ωB97X-D3(BJ) predicts that gaseous HfH(iPr)3⁻ (doublet, anion of: hydridotriisopropylhafnium) (remark: the ion is at best metastable) has a central atom–ligand distance d(Hf–H) of 1.963 Å, a minimum Hf–C distance between central atom and ligand of 2.283 Å, a center-to-ligand d_max(Hf–C) of 2.313 Å, a smallest ∠(C–Hf–C) of 100 deg, a ∠(C–Hf–C)_max of 127 deg and a minimum C-Hf-H angle of 97 deg.
ωB97X-D3(BJ) gives gaseous HfHCl3⁻ (doublet, anion of: trichlorohydridohafnium) a d(Hf–H) of 1.884 Å, a central atom–ligand distance d(Hf–Cl) of 2.422 Å, a smallest ∠(Cl–Hf–Cl) of 101 deg, a ∠(Cl–Hf–Cl)_max of 142 deg, a minimum Cl-Hf-H angle of 93 deg and a largest angle subtended at Hf by Cl and H of 133 deg.
ωB97X-D3(BJ) gives gaseous HfH3⁻ (singlet, anion of: hafnium trihydride) (remark: a ground state's spin is unsure) a central atom–ligand distance d(Hf–H) of 1.919 Å and an angle H-Hf-H of 120 deg.